Simulation summary

Task: estimate the r2SCAN+rVV10 result for the reaction [C5H6O2]H* + HfCp(NMe2)3 → [C5H6O2]Hf(C5H5)(NMe2)2* + HNMe2 (HfCp(NMe2)3 = (cyclopentadienyl)tris(dimethylamido)hafnium) at a full inhibitor layer of acetylacetone (enol) (bound by Hacac → C5H7O2* + ½ H2; 2.5 per nm²), less one molecule per cell, on bare Ru(0001) (1.57 nm² cell).
Answer: transition-state H–N distance (reacting atoms) 2.01 Å, transition-state Hf–O distance (reacting atoms) 3.61 Å, transition-state O–H distance (reacting atoms) 0.99 Å and transition-state Hf–N distance (reacting atoms) 2.09 Å

Q: What does r2SCAN+rVV10 give for the reaction O-H* + Hf(NMe2)4 → O-Hf(NMe2)3* + HNMe2 (Hf(NMe2)4 = tetrakis(dimethylamido)hafnium) at a full inhibitor layer of methoxytrimethylsilane (bound by SiMe3(OMe) + H* → SiC3H9* + CH4O; 2.5 per nm²) on amorphous HfO2 with 6.7 OH/nm² (1.19 nm² cell) (remark: a surface atom is drawn up, over an unknown barrier; one patch of a glass that a learned potential made)?
A: The transition-state H–N distance (reacting atoms) is 1.51 Å, the transition-state Hf–O distance (reacting atoms) is 2.25 Å, the transition-state O–H distance (reacting atoms) is 1.09 Å and the transition-state Hf–N distance (reacting atoms) is 2.23 Å.

Q: What does r2SCAN+rVV10 give for the reaction N-H* + Hf(NEtMe)4 → N-Hf(NEtMe)3* + HNEtMe (Hf(NEtMe)4 = tetrakis(ethylmethylamido)hafnium) at a full inhibitor layer of acetic acid (bound by AcOH + NH2* → C2H3O2* + NH3; 4.3 per nm²) on amorphous Si3N4 with 4.3 NH2 and 4.3 NH per nm² (1.16 nm² cell) (remark: one patch of a glass that a learned potential made; the slab has a lower form)?
A: The shorter reacting H–N bond distance at the saddle point is 1.04 Å, the transition-state H-N distance of the reacting pairs, longer of the two is 2.10 Å, the shorter reacting Hf–N bond distance at the saddle point is 2.22 Å and the transition-state Hf-N distance of the reacting pairs, longer of the two is 3.39 Å.

Task: estimate the r2SCAN+rVV10 result for the reaction O-H* + HfCp(NMe2)3 → O-Hf(C5H5)(NMe2)2* + HNMe2 (HfCp(NMe2)3 = (cyclopentadienyl)tris(dimethylamido)hafnium) at a full inhibitor layer of butyl(dimethylamino)dimethylsilane (bound by SiMe2(nBu)(NMe2) + H* → SiC6H15* + C2H7N; 2.1 per nm²) on amorphous SiO2 with 4.1 OH/nm² (1.45 nm² cell) (remark: an unconfirmed saddle; one patch of a glass that a learned potential made; the slab has a lower form).
Answer: transition-state H–N distance (reacting atoms) 1.26 Å, transition-state Hf–O distance (reacting atoms) 3.64 Å, transition-state O–H distance (reacting atoms) 1.26 Å and transition-state Hf–N distance (reacting atoms) 2.16 Å